Computed values

According to DFT-PBEsol, Pb3Zn2HgTe6 (C2/m, No. 12) (fixed Pb3Sn2HgTe6 cell) has a mean nearest-neighbour distance of 2.873 Å and a ⟨d⟩ from the Zn site to its 6 NNs of 3.159 Å.
According to HSE12, ordered ZnTe0.5Se0.5 (Cm, No. 8) has a calculated bandgap of 2.23 eV. In the lab, ZnTe0.5Se0.5 (alloy, F-43m) shows a band gap of 2.12 eV.
At the DFT (r2SCAN) level, Ga5PAsSb3 (R3m, No. 160) (fixed Al5PAsSb3 cell) shows a minimum optical phonon frequency ω_min at the Γ point (imaginary modes negative) of 37.62 1/cm.
At the DFT-PBEsol level, TaHf2W3 (P4/mmm, No. 123) (fixed TaNb2W3 cell) (remark: without LO-TO splitting) shows a highest optical phonon frequency at Γ of 191 1/cm.